First-principles data

With r²SCAN, we obtain for cubic S$_4$TaTl$_3$ (space group I$\bar{4}$3m) a shear modulus μ of 6 GPa and a Young's modulus of 17 GPa.
With r2SCAN+rVV10, we obtain for a (010)-oriented surface of orthorhombic CsNdTe$_3$Zn (space group Cmcm) (remark: 4f levels left out) an ionization potential (IP) of 3.10 eV.
With r²SCAN, we obtain for Fe7Al12 (space group P-1) a mass per unit volume of 4.63 g/cm³, an energy relative to competing phases of 23 meV atom⁻¹, a cohesive energy (E$_{coh}$) of 4.22 eV atom⁻¹ and an electronic DOS g(E$_F$) of 0.38 per eV per atom.
With r²SCAN, we obtain for the (111) surface of HfTiO4 (space group P21212) a surface energy γ of 1.24 J m⁻².
With G0W0 from r2SCAN (with r2SCAN's spin-orbit coupling added), we obtain for rhombohedral O$_6$PdSr$_4$ (space group R$\bar{3}$c) a computed direct bandgap E$_g$,dir (G0W0 with SOC) of 3.71 eV and a computed E$_g$,dir − E$_g$ (G0W0+SOC) of 0.00 eV.
Calculations on wurtzite cadmium(II) oxide with HSE06, harmonic yield a vibrational zero-point energy (ZPE) with the HSE06 hybrid functional of 47.7 meV atom⁻¹, a lowest phonon frequency at cell-doubling wavevectors (HSE06, negative if imaginary) of 47 1/cm, a highest phonon wavenumber from the HSE06 hybrid functional of 484 1/cm, a per-axis RMS thermal displacement of O atoms at 0 K from HSE06 of 0.0583 Å, an average force constant of oxygen (HSE06) of 151 N/m and a per-axis RMS thermal displacement of O atoms at 298 K from HSE06 of 0.106 Å.
Calculations on monoclinic AgBO$_4$Zn$_2$ (space group Pc) with r2SCANh yield a total magnetic moment per atom of 0.00 μ_B/atom.
Calculations on orthorhombic perovskite scandium aluminate with r²SCAN yield a total magnetic moment per atom of 0.00 μ_B/atom.
With r²SCAN, we obtain for tetragonal LiOTlY$_2$ (space group P4/mmm) an average volume per atom of 19.4 Å³/atom.
With r2SCAN+rVV10, we obtain for rhombohedral As$_4$Te$_3$ (space group R$\bar{3}$m) a bulk elastic modulus of 44 GPa.
With r2SCAN+rVV10, we obtain for monoclinic Bi$_2$BrS$_4$Sc (space group C2/m) a total magnetic moment per atom of 0.00 μ_B/atom.
Calculations on monoclinic AgO$_8$W$_2$Y (space group C2/m) with HSE yield a total magnetic moment per atom of 0.00 μ_B/atom.
With r²SCAN, we obtain for orthorhombic GdLa$_2$O$_3$ (space group Immm) a bulk elastic modulus of 139 GPa.
With HSE, we obtain for orthorhombic ZnSiN2 (space group Pna21) a κ$_L$ along a at 300 K (HSE06, BTE) of 50.81 W/m-K, a κ$_{ph}$,b (300 K, HSE06 BTE) of 55.36 W/m-K, a c-axis lattice thermal conductivity at 300 K from the Boltzmann transport equation with HSE06 of 60.38 W/m-K, a mean free path above which phonons carry half of the heat at 300 K (Boltzmann transport, HSE06) of 715.1 nm, a mean lattice contribution to the thermal conductivity at 300 K with all elements monoisotopic (Boltzmann equation, HSE06) of 57.42 W/m-K and a relative weight of the four-phonon channel in the scattering of phonons that carry heat, from HSE06-based Boltzmann transport at 300 K of 3.3 %.
Calculations on monoclinic Fe$_2$H$_2$O$_{10}$Sb$_2$Zn (space group P2$_1$/c) with PBEsol+DMFT at 600 K with no U on the anions, paramagnetic, at long wavelengths yield a n(ω→0) from DMFT of 2.068.
With r²SCAN, we obtain for Er2CuAl (space group P4/mmm) (remark: 4f moments left out) a total magnetic moment per atom of 0.00 μ_B/atom.